DFT results

At the PBE level, a (100) slab of VTiO₄ (space group Cmmm) (13.0 Å slab) shows a mean distance to the nearest neighbour of 1.845 Å, a distance between the film's outermost nuclei of 12.80 Å and a shortest distance between two atoms of 1.748 Å.
According to PBEsol, a (010) slab of marcasite-type copper diselenide (6.1 Å slab) has a mean distance to the nearest neighbour of 2.418 Å, a distance between the film's outermost nuclei of 4.489 Å and a shortest distance between two atoms of 2.410 Å.
According to PBE, a (11-20) slab of RuIr (space group R-3m) (8.1 Å slab) has a mean distance to the nearest neighbour of 2.594 Å, a distance between the film's outermost nuclei of 6.546 Å and a shortest distance between two atoms of 2.565 Å.
According to PBEsol, a (100) slab of ordered W₀.₈Mo₀.₂ (space group C2/m) (19.3 Å slab) has a mean distance to the nearest neighbour of 2.654 Å, a distance between the film's outermost nuclei of 17.65 Å and a shortest distance between two atoms of 2.508 Å.
At the LDA level, a (100) slab of YVAs₄ (space group Pmn2₁) (5.3 Å slab) shows a mean distance to the nearest neighbour of 2.513 Å, a distance between the film's outermost nuclei of 4.043 Å and a shortest distance between two atoms of 2.386 Å.
According to PBEsol, the (11-20) surface of K5Cl3Br2 (space group R-3m) (6.8 Å film) has a mean distance to the nearest neighbour of 3.103 Å, a distance between the film's outermost nuclei of 4.674 Å and a shortest distance between two atoms of 3.062 Å.
According to PBE, the (010) surface of FeCoB2 (space group Pmc21) (3.9 Å film) has a mean distance to the nearest neighbour of 1.865 Å, a distance between the film's outermost nuclei of 2.778 Å and a shortest distance between two atoms of 1.678 Å.
According to PBEsol, a (001) slab of B1 indium nitride (4.7 Å slab) has a mean distance to the nearest neighbour of 2.289 Å, a distance between the film's outermost nuclei of 2.311 Å and a shortest distance between two atoms of 2.289 Å.
At the PBE level, the (100) surface of η2-AlCu (space group C2/m) (6.0 Å film) shows a mean distance to the nearest neighbour of 2.443 Å, a distance between the film's outermost nuclei of 4.717 Å and a shortest distance between two atoms of 2.408 Å.
At the PBEsol level, a (010) slab of Ir₃Rh (space group C2/m) (8.1 Å slab) shows a mean distance to the nearest neighbour of 2.588 Å, a distance between the film's outermost nuclei of 6.539 Å and a shortest distance between two atoms of 2.571 Å.
According to PBE, the (100) surface of Pd2Ni3 (space group C2/m) (7.4 Å film) has a mean distance to the nearest neighbour of 2.520 Å, a distance between the film's outermost nuclei of 6.441 Å and a shortest distance between two atoms of 2.497 Å.
At the PBEsol level, a (110) slab of TiMoN (space group I4₁md) (7.4 Å slab) shows a mean distance to the nearest neighbour of 1.973 Å, a distance between the film's outermost nuclei of 5.976 Å and a shortest distance between two atoms of 1.848 Å.
According to PBEsol, a (110) slab of ordered Zr₀.₅Ti₀.₅S (space group P4mm) (7.4 Å slab) has a mean distance to the nearest neighbour of 2.421 Å, a distance between the film's outermost nuclei of 5.456 Å and a shortest distance between two atoms of 2.270 Å.
According to PBEsol, the (110) surface of CoCuAl (space group F-43m) (5.8 Å film) has a mean distance to the nearest neighbour of 2.327 Å, a distance between the film's outermost nuclei of 4.545 Å and a shortest distance between two atoms of 2.233 Å.
According to PBEsol, a (010) slab of ordered W₀.₅Mo₀.₅Si₂ (space group Cmmm) (3.9 Å slab) has a mean distance to the nearest neighbour of 2.493 Å, a distance between the film's outermost nuclei of 2.454 Å and a shortest distance between two atoms of 2.454 Å.
According to PBE, a (010)-oriented film of AgAl₃ (≈12-Å-thick layer, film plane {110} in the underlying cubic frame, outermost Ag exchanged for Cu) has a mean distance to the nearest neighbour of 2.650 Å, a height between the outermost atoms of 9.594 Å and a distance from a replaced site to the nearest atom of the rest of the film of 2.443 Å.
At the PBEsol level, a (11-20) slab of WC-type niobium nitride (4.4 Å slab) shows a mean distance to the nearest neighbour of 2.099 Å, a distance between the film's outermost nuclei of 2.754 Å and a shortest distance between two atoms of 2.055 Å.
According to PBE, the (001) surface of Ni2Ge (space group Pnma) (14.5 Å film) has a mean distance to the nearest neighbour of 2.394 Å, a distance between the film's outermost nuclei of 13.30 Å and a shortest distance between two atoms of 2.256 Å.
According to PBE, a (100) slab of CeRuPO (space group P4/nmm) (8.0 Å slab) has a mean distance to the nearest neighbour of 2.275 Å, a distance between the film's outermost nuclei of 6.035 Å and a shortest distance between two atoms of 2.220 Å.
At the PBE level, a (11-20) slab of Cd₃HgZnTe₅ (space group R3m) (4.6 Å slab) shows a mean distance to the nearest neighbour of 2.735 Å, a distance between the film's outermost nuclei of 2.942 Å and a shortest distance between two atoms of 2.599 Å.
At the r²SCAN+rVV10 level, a two-dimensional structure of boron nitride (space group P-6m2) (2 ML) shows a mean distance to the nearest neighbour of 1.443 Å, a height between the outermost atoms of 3.291 Å and a mean spacing of the layers of 3.290 Å.
At the PBE level, a (010) slab of ordered Ta₀.₇₅Nb₀.₂₅ (space group Cmmm) (7.1 Å slab) shows a mean distance to the nearest neighbour of 2.807 Å, a distance between the film's outermost nuclei of 4.558 Å and a shortest distance between two atoms of 2.797 Å.
At the PBE level, a (100) slab of Hf₂VC₃ (space group C2/m) (6.8 Å slab) shows a mean distance to the nearest neighbour of 2.159 Å, a distance between the film's outermost nuclei of 4.603 Å and a shortest distance between two atoms of 2.027 Å.
At the PBE level, a (110) slab of chromium vanadate (space group I4₁md) (4.6 Å slab) shows a mean distance to the nearest neighbour of 1.773 Å, a distance between the film's outermost nuclei of 4.148 Å and a shortest distance between two atoms of 1.718 Å.